Hf2NiIr3Si4 in P-4m2
functional: DFT (r2SCAN)
reflectance (450 nm): 46 %
reflectance (550 nm): 47 %
reflectance (633 nm): 51 %
reflectance (650 nm): 51 %

Ni₃Cu₂Ga₈ in Cmmm, no. 65
functional: DFT (r2SCAN)
states at the Fermi level: 0.35 per eV per atom

LaMgPt2 in R-3m
functional: DFT (r2SCAN)
shear modulus: 35.9 GPa
Young's modulus: 95.4 GPa
Poisson ratio: 0.33
density: 10.7 g/cm³
hydrostatic bulk modulus: 93.5 GPa
universal anisotropy index: 0.26

Ca2Cu2HfS5 in C2/m
functional: DFT (r2SCAN)
bulk modulus: 65 GPa